DFT results

low-k organosilicate cluster model Si(CH$_{3}$)$_{2}$O(SiH$_{2}$O) (ring), Si-O bond of Si(CH$_{3}$)$_{2}$-O, aqueous cleavage by HF, 3 further explicit waters, etchant at 1 mol/L, associative path by ωB97M-V/SMD//B3LYP-D4 (remark: this method missed its lab check) → electronic energy of the reactant complex relative to the separated reactants -20.3 kJ/mol, electronic energy of the product complex relative to the separated reactants -145.6 kJ/mol
the aqueous cleavage of the Si-H bond of Si(SiH3)F2-H (a cluster model of silicon) by HF2⁻ with NH4⁺, 3 further explicit waters, etchant at 1 mol/L, its parts already together, associative path by ωB97M-V/SMD//B3LYP-D4 (remark: this method missed its lab check) → electronic energy of the reactant complex relative to the separated reactants -35.3 kJ/mol, electronic energy of the first intermediate relative to the separated reactants (adduct) -61.1 kJ/mol, electronic energy of the second transition state relative to the separated reactants (Si-F forms and H transfer) -38.7 kJ/mol, electronic energy of the second intermediate relative to the separated reactants (adduct) -47.0 kJ/mol, electronic energy of the third transition state relative to the separated reactants (Si-H breaks and H transfer) -25.3 kJ/mol, electronic energy of the product complex relative to the separated reactants -153.4 kJ/mol
OH⁻-induced Ge-H bond rupture in the Ge(SiH$_{3}$)$_{3}$-H cluster of SiGe, with N(CH$_{3}$)$_{4}$⁺, in water, 3 further explicit waters, etchant at 1 mol/L, its parts already together, direct path with no adduct by ωB97M-V/SMD//B3LYP-D4 (remark: this method missed its lab check) → electronic energy of the reactant complex relative to the separated reactants -30.8 kJ/mol, electronic energy of the intermediate relative to the separated reactants (with the bond broken and a new group on the center) 60.4 kJ/mol, electronic energy of the second transition state relative to the separated reactants (H transfer) 63.6 kJ/mol, electronic energy of the product complex relative to the separated reactants -9.1 kJ/mol
wet-etch step in which aqueous NH$_{2}$O⁻ breaks the Ge-H bond of SiGe (modeled as the cluster Ge(SiH$_{3}$)$_{3}$-H), 3 further explicit waters, etchant at 1 mol/L, associative path by ωB97M-V/SMD//B3LYP-D4 (remark: this method missed its lab check) → electronic energy of the reactant complex relative to the separated reactants -34.4 kJ/mol, electronic energy of the first transition state relative to the separated reactants (Ge-O forms) 32.3 kJ/mol, electronic energy of the intermediate relative to the separated reactants (adduct) 21.9 kJ/mol, electronic energy of the second transition state relative to the separated reactants (Ge-H breaks and H transfer) 73.4 kJ/mol, electronic energy of the product complex relative to the separated reactants -0.1 kJ/mol
the aqueous cleavage of the Ge-Si bond of GeH3-SiH3 (a cluster model of SiGe) by NH2O⁻, 3 further explicit waters, etchant at 1 mol/L, direct path with no adduct by ωB97M-V/SMD//B3LYP-D4 (remark: this method missed its lab check) → electronic energy of the reactant complex relative to the separated reactants -23.2 kJ/mol, electronic energy of the intermediate relative to the separated reactants (with the bond broken and a new group on the center) 49.8 kJ/mol, electronic energy of the second transition state relative to the separated reactants (H transfer) 87.6 kJ/mol, electronic energy of the product complex relative to the separated reactants -31.9 kJ/mol
Si-Si oxidation in Si(SiH$_{3}$)$_{2}$F-SiH$_{3}$ (Si cluster model) by aqueous H$_{2}$O$_{2}$ + NH$_{3}$, 3 further explicit waters, etchant at 1 mol/L, its parts already together, multistep oxidation by ωB97M-V/SMD//B3LYP-D4 (remark: this method missed its lab check) → electronic energy of the reactant complex relative to the separated reactants -34.1 kJ/mol, electronic energy of the first transition state relative to the separated reactants (Si-O forms and H transfer) -32.7 kJ/mol, electronic energy of the intermediate relative to the separated reactants (adduct) -66.7 kJ/mol, electronic energy of the second transition state relative to the separated reactants (Si-O forms, Si-Si breaks, O-O breaks and H transfer) -31.8 kJ/mol, electronic energy of the product complex relative to the separated reactants -578.2 kJ/mol
oxidation of the Si–C bond in Si(OH)$_{2}$F-CH$_{3}$ (a cluster model of a low-k organosilicate dielectric) by aqueous H$_{2}$SO$_{5}$, 3 further explicit waters, etchant at 1 mol/L, its parts already together, multistep oxidation by ωB97M-V/SMD//B3LYP-D4 (remark: this method missed its lab check) → electronic energy of the reactant complex relative to the separated reactants -40.9 kJ/mol, electronic energy of the first transition state relative to the separated reactants (Si-O forms and 2 H transfers) 16.2 kJ/mol, electronic energy of the intermediate relative to the separated reactants (adduct) 4.5 kJ/mol, electronic energy of the product complex relative to the separated reactants -387.7 kJ/mol
aqueous cleavage of the Ti-N bond of Ti(NH2)3-NHTi(NH2)3 (a cluster model of a nitrogen-rich nitride of Ti) by HO2⁻ (keeping its O-O bond), 3 further explicit waters, etchant at 1 mol/L, a path on which the metal first binds the new group by ωB97M-V/SMD//B3LYP-D4 (remark: this method missed its lab check; includes the metal's uptake of water; the metal may hold too few waters; forms with a further bridge, which can be much lower, were left out) → electronic energy of the reactant complex relative to the separated reactants -402.8 kJ/mol, electronic energy of the first transition state relative to the separated reactants (Ti-O forms and H transfer) -389.0 kJ/mol, electronic energy of the first intermediate relative to the separated reactants (with the bond whole and a new group other than water on the metal) -419.9 kJ/mol, electronic energy of the second transition state relative to the separated reactants (H transfer) -412.0 kJ/mol, electronic energy of the second intermediate relative to the separated reactants (with the bond whole and a new group other than water on the metal) -440.8 kJ/mol, electronic energy of the third transition state relative to the separated reactants (H transfer) -434.8 kJ/mol
hydrolysis of the Ge-Ge bond in GeH$_{2}$(GeH$_{3}$)-GeH$_{3}$ (a cluster model of germanium) in aqueous solution, 4 further explicit waters, in pure water, direct path with no adduct by ωB97M-V/SMD//B3LYP-D4 (remark: this method missed its lab check) → electronic energy of the reactant complex relative to the separated reactants -29.8 kJ/mol, electronic energy of the first transition state relative to the separated reactants (Ge-O forms, Ge-Ge breaks and 2 H transfers) 124.0 kJ/mol, electronic energy of the intermediate relative to the separated reactants (with the bond broken and a new group on the center) 116.4 kJ/mol, electronic energy of the second transition state relative to the separated reactants (H transfer) 118.9 kJ/mol, electronic energy of the product complex relative to the separated reactants -2.3 kJ/mol
OH⁻ cleavage of the Ge-O bond in Ge(SiH$_{3}$)$_{3}$-OH, a cluster model of SiGe, in aqueous solution, 3 further explicit waters, etchant at 1 mol/L, associative path by ωB97M-V/SMD//B3LYP-D4 (remark: this method missed its lab check) → electronic energy of the reactant complex relative to the separated reactants -53.1 kJ/mol, electronic energy of the first transition state relative to the separated reactants (Ge-O forms and H transfer) -30.3 kJ/mol, electronic energy of the intermediate relative to the separated reactants (adduct) -39.2 kJ/mol, electronic energy of the second transition state relative to the separated reactants (Ge-O breaks and H transfer) -30.4 kJ/mol, electronic energy of the product complex relative to the separated reactants -53.1 kJ/mol
Si-P bond breaking in the cluster SiF$_{3}$-PH$_{2}$, modelling phosphorus-doped silicon, by OH⁻ in aqueous solution, 3 further explicit waters, etchant at 1 mol/L, associative path by ωB97M-V/SMD//B3LYP-D4 (remark: this method missed its lab check) → electronic energy of the reactant complex relative to the separated reactants -20.2 kJ/mol, electronic energy of the first intermediate relative to the separated reactants (adduct) -146.0 kJ/mol, electronic energy of the second transition state relative to the separated reactants (Si-P breaks) -78.6 kJ/mol, electronic energy of the second intermediate relative to the separated reactants (with the bond broken and a new group on the center) -83.7 kJ/mol, electronic energy of the third transition state relative to the separated reactants (H transfer) -82.2 kJ/mol, electronic energy of the product complex relative to the separated reactants -225.1 kJ/mol
reaction in which H$_{2}$O$_{2}$ oxidizes the Si-Si bond of the silicon model cluster SiH(SiH$_{3}$)$_{2}$-SiH$_{3}$ in water, 4 further explicit waters, etchant at 1 mol/L, multistep oxidation by ωB97M-V/SMD//B3LYP-D4 (remark: this method missed its lab check) → electronic energy of the reactant complex relative to the separated reactants -21.5 kJ/mol, electronic energy of the intermediate relative to the separated reactants (with the bond whole) 40.8 kJ/mol, electronic energy of the second transition state relative to the separated reactants (Si-O forms, Si-Si breaks, O-O breaks and 2 H transfers) 77.6 kJ/mol, electronic energy of the product complex relative to the separated reactants -506.9 kJ/mol